When K on Mo's site in 2H-MoTe2 (space group P63/mmc) is calculated with r2SCAN+rVV10 (remark: this charge state isn't settled), the net atomic charge of K from Bader analysis, defect charge state -3 is 0.61 e. We ran DFT-r2SCAN on an O atom (bonded to 1 In, 1 Ga and 2 Zn; 2.83 Å from the defect) at an O vacancy holding two H (charge 0; as two H on metals; the missing O was bonded to 1 In, 1 Ga and 1 Zn; nearest metals Zn at 1.8 Å, Ga at 2.1 Å, In at 2.6 Å, Ga at 3.1 Å and Ga at 3.2 Å) in amorphous In-Ga-Zn-O (In:Ga:Zn = 1:2:1) (remark: such values missed their lab check; a learned potential made the glass) and found that its ¹⁷O quadrupole coupling constant (C_Q) is 2.86 MHz and its EFG asymmetry parameter η is 0.48.